Simulation summary

Within r2SCAN, trigonal MgZnMo2N4 [P-3m1, trigonal] is found to have an electron band mass of 0.75 m0.
Within r2SCAN+rVV10, C26H34Br2N2 [P-1] is found to have an electron band mass of 3.80 m0.
orthorhombic GeSe [Cmcm, orthorhombic] was studied in r2SCAN+rVV10, where its electron band mass equals 0.27 m0.
Within r2SCAN+U, rhombohedral CaCr2HfO6 [R3, rhombohedral] is found to have an electron band mass of 4.10 m0.
orthorhombic Y2NpN4 [Pbam, orthorhombic] was studied in r2SCAN, where its electron band mass equals 1.30 m0.
Within r2SCAN, trigonal MgTiTeO6 [P-31c, trigonal] is found to have an electron band mass of 1.20 m0.
Sr2AlTiS5 [Cmc21] was studied in r2SCAN, where its electron band mass equals 21.00 m0.
monoclinic Ca3As2F [C2/c, monoclinic] was studied in r2SCAN, where its electron band mass equals 1.30 m0.
Within r2SCAN, monoclinic Ag2Se2O7 [P2_1/c, monoclinic] is found to have an electron band mass of 0.43 m0.
Within r2SCAN, rhombohedral Pb4CmF11 [R3m, rhombohedral] is found to have an electron band mass of 20.00 m0.
Within r2SCAN, tetragonal La2Ag2O2SeS [P4mm, tetragonal] is found to have an electron band mass of 0.37 m0.
tetragonal CsBC4N4 [I4_1/a, tetragonal] was studied in r2SCAN, where its electron band mass equals 15.00 m0.
CaGdCuTeSe2 [Cmcm] was studied in r2SCAN+rVV10, where its electron band mass equals 0.74 m0.
Within r2SCAN, cubic Cu3MgScSe4 [P-43m, cubic] is found to have an electron band mass of 0.34 m0.
Within r2SCAN+rVV10, tetragonal CsGdSe4 [P4/nbm, tetragonal] is found to have an electron band mass of 0.54 m0.
C5H4ClNO3S [P21/c] was studied in r2SCAN+rVV10, where its electron band mass equals 2.60 m0.
Within r2SCAN+rVV10, RaMnS2 [Cmcm] is found to have an electron band mass of 0.73 m0.
triclinic C6H10Ag2I2N2S2 [P-1, triclinic] was studied in r2SCAN+rVV10, where its electron band mass equals 3.90 m0.
Within r2SCAN+rVV10, dehydroxylated pyrophyllite (Al2Si4O11) [P-1] is found to have an electron band mass of 0.51 m0.
trigonal Ca2EuBi2 [P-3m1, trigonal] was studied in r2SCAN+rVV10, where its electron band mass equals 0.61 m0.
trigonal LiAgZrF6 [P-31c, trigonal] was studied in r2SCAN, where its electron band mass equals 0.77 m0.
monoclinic K2Cr3Cl2F6 [P2_1/c, monoclinic] was studied in r2SCAN+U, where its electron band mass equals 5.30 m0.
orthorhombic LaRhS3 [Pnma, orthorhombic] was studied in r2SCAN, where its electron band mass equals 0.82 m0.
Within r2SCAN, GeIrS [P21/c] is found to have an electron band mass of 0.82 m0.
RaTa2O6 [Pbam] was studied in r2SCAN, where its electron band mass equals 1.30 m0.
Within r2SCAN, rhombohedral Ba2La2ZnW2O12 [R-3, rhombohedral] is found to have an electron band mass of 3.30 m0.
Within r2SCAN, K3In2RhO6 [C2/m] is found to have an electron band mass of 0.44 m0.
Within r2SCAN+rVV10, monoclinic Rb3UTe4 [P2/c, monoclinic] is found to have an electron band mass of 9.20 m0.
monoclinic KAu(SeO4)2 [C2/m, monoclinic] was studied in r2SCAN, where its electron band mass equals 1.90 m0.
Within r2SCAN+rVV10, monoclinic BiSnS2Cl [C2/m, monoclinic] is found to have an electron band mass of 0.36 m0.
Within r2SCAN+rVV10, monoclinic Rb3Ac2UTe6 [C2/m, monoclinic] is found to have an electron band mass of 0.49 m0.
Within r2SCAN+rVV10, orthorhombic SrCa2Se3 [Immm, orthorhombic] is found to have an electron band mass of 0.40 m0.